We ran r2SCAN+U on CaCuF4 (space group Pnc2) and found that its copper site moment is 0.81 μ_B.

When Sr2SnTe3 (space group No. 71) is calculated with r2SCAN + spin-orbit coupling, the r²SCAN bandgap including SOC is 1.31 eV.

We ran r2SCAN on NdCu4P2 (space group No. 58) and found that its lightness in the CIE L*a*b* color space is 75, its CIE a* is 1, its b* (CIELAB color) is 2 and its chroma in the CIE L*a*b* colour space is 2.

We ran r2SCAN on Ba5Al6 (space group P-6m2) and found that its saturation magnetisation μ_0M_s is 0.029 T and its spin polarization ratio at the Fermi level is -14 %.

We ran r2SCAN on Y3Pt4In2 (space group No. 12) (remark: metallic, and in good metals electrons carry most of the heat) and found that its K/G is 3.21, its P-wave velocity V_P is 3.74 km/s, its transverse sound velocity is 1.76 km/s, its Debye-averaged speed of sound is 1.98 km/s, its Θ_D is 211 K and its lower limit of lattice thermal conductivity is 0.52 W/m·K.

When CaY2Pd3Al3 (space group No. 38) is calculated with r2SCAN, the Im ε_inter at ħω = 3 eV is 12 and the Im ε_inter at ħω = 5 eV is 5.8.

When NbIrPd (space group Cmcm) is calculated with r2SCAN, the first-neighbor distance r(Pd–Pd) is 2.71 Å and the shortest Nb–Ir bond length is 2.72 Å.

When K3LiTh2O6 (space group No. 12) is calculated with r2SCAN, the 2p-projected electron count per O site in the occupied bands is 4.9 and the occupied O 2p band center relative to the valence band maximum is -1.13 eV.

We ran r2SCAN+rVV10 on FrK2Br3 (space group P-3m1) and found that its effective mass of holes in the a–b plane is 3.8 m_0 and its m_h* along c is 3.2 m_0.

We ran r2SCAN on Mg3NiRh2In3 (space group No. 189) and found that its wavelength of the reflectance dip is 410 nm and its reflectivity at the bottom of the spectral dip is 47 %.

When PrVO4 (space group I41/amd) is calculated with r2SCAN, the G-modulus is 40.3 GPa, the Young's modulus of elasticity is 109 GPa, the transverse contraction ratio is 0.35, the D_calc is 4.77 g/cm³, the bulk modulus is 121 GPa and the universal anisotropy factor A_U is 5.5. Experiment gives it a density of 4820 kg/m³, or 4.82 g/cm³.

We ran r2SCAN on K6Si2O7 (space group No. 14) and found that its mean Bader atomic volume of potassium is 19.7 Å3, its mean Bader atomic volume of silicon is 2.9 Å3 and its mean Bader atomic volume of oxygen is 18.4 Å3.

We ran r2SCAN on NaYb2F7 (space group No. 35) and found that its net spin moment is 0.00 μB/atom.

We ran r2SCAN+U on Tl2NiPdCl6 (space group Fm-3m) and found that its net spin moment is 0.00 μB/atom.

We ran r2SCAN on Sc2Pd3Zn4 (space group No. 12) and found that its 3d-projected electron count per Sc site in the occupied bands is 2.1, its centroid of the occupied Sc 3d PDOS (E_F = 0) is -2.46 eV, its 4d-projected electron count per Pd site in the occupied bands is 9.4, its centroid of the occupied Pd 4d PDOS (E_F = 0) is -3.53 eV, its 3d-projected electron count per Zn site in the occupied bands is 10 and its centroid of the occupied Zn 3d PDOS (E_F = 0) is -7.63 eV.

When Sr3Pd2Au2Si4 (space group No. 71) is calculated with r2SCAN, the Im ε_inter at ħω = 0.5 eV is 38, the Im ε_inter at ħω = 0.75 eV is 29, the Im ε_inter at ħω = 1 eV is 22, the Im ε_inter at ħω = 1.25 eV is 26, the Im ε_inter at ħω = 1.5 eV is 23 and the Im ε_inter at ħω = 2 eV is 9.4.

When Mg2NH (space group No. 141) is calculated with r2SCAN, the electron density-of-states effective mass is 0.87 m_0, the 300 K effective density of conduction-band states N_C is 2.1e+19 cm⁻³, the energy separation to the next conduction band is 1.94 eV, the m_h* is 2.2 m_0, the hole density-of-states effective mass is 8.3 m_0 and the effective valence band density of states (300 K) is 6e+20 cm⁻³.

We ran HSE06 on K2CoBr5 (space group I4mm) and found that its theoretical E_gap is 0.60 eV.

We ran r2SCAN on Eu2Cu(SO4)2(TeO3)2 (space group P-1) and found that its saturation magnetisation μ_0M_s is 0.52 T and its spin polarization ratio at the Fermi level is 100 %.

We ran r2SCAN on CuAu5Bi4 (space group I4) and found that its mean Bader charge on copper atoms is 0.19 e, its mean Bader charge on gold atoms is -0.48 e and its mean Bader charge on bismuth atoms is 0.55 e.

When C13H8AgF3N4O3S2 (space group P-1) is calculated with r2SCAN+rVV10, the stiffness matrix element C44 is 9.8 GPa, the stiffness matrix element C55 is 20.7 GPa, the stiffness matrix element C66 is 22.7 GPa, the stiffness matrix element C14 is 13.5 GPa, the stiffness matrix element C15 is -32.3 GPa and the stiffness matrix element C16 is -36.8 GPa.

We ran r2SCAN+rVV10 on Fr2Hg3Po2 (space group C2/m) and found that its Im ε_inter at ħω = 0.5 eV is 2.9, its Im ε_inter at ħω = 0.75 eV is 3.3, its Im ε_inter at ħω = 1 eV is 4.3, its Im ε_inter at ħω = 1.25 eV is 6.2, its Im ε_inter at ħω = 1.5 eV is 7.0 and its Im ε_inter at ħω = 2 eV is 8.1.

When MnAm2O2Se2 (space group P-4m2) is calculated with r2SCAN, the largest local spin moment inside an integration sphere is 5.38 μ_B.

When C14H19N (space group No. 2) is calculated with r2SCAN+rVV10, the splitting of the top two valence bands is 0.01 eV.

When C11H12N2O2 (space group No. 2) is calculated with r2SCAN+rVV10, the enthalpy of formation is -0.23 eV atom⁻¹.

When Mn6RhPt (space group P4/mmm) is calculated with r2SCAN, the Im ε_inter at ħω = 0.5 eV is 16, the Im ε_inter at ħω = 0.75 eV is 19, the Im ε_inter at ħω = 1 eV is 25, the Im ε_inter at ħω = 1.25 eV is 30, the Im ε_inter at ħω = 1.5 eV is 38 and the Im ε_inter at ħω = 2 eV is 29.

We ran r2SCAN+U on NaCrAs2O7 (space group No. 5) and found that its electron effective mass is 2.10 m_0.

When Rh18Zn11B8 (space group No. 127) is calculated with r2SCAN, the Fermi-level density of states is 0.26 per eV per atom.

When ordered Mg1.5Zn0.5Ga (space group No. 65) is calculated with r2SCAN, the (ρλ)_max (worst transport axis) is 8.81 ×10⁻¹⁶ Ω m².

We ran HSE06 on CePu4O10 (space group I4/mmm) and found that its theoretical E_gap is 2.62 eV.

When Ba2UN3 (space group No. 67) is calculated with r2SCAN, the mean atomic volume is 21.3 Å^3/atom.

We ran r2SCAN+rVV10 on CsRbBeBr4 (space group No. 11) and found that its effective mass of electrons in the [10−1] direction is 0.34 m_0, its electron effective mass m_e* at 25° to [101] is 0.35 m_0 and its m_e* along b is 0.36 m_0.